DFT results

formula  symmetry  system  method  elastic strain energy [meV atom⁻¹]  mean in-plane normal stress in the tension-positive convention [GPa]
YScAlN$_3$  No. 156  -0.8% biaxial strain in the (10-10) plane  GGA-PBEsol  1.979  -3.355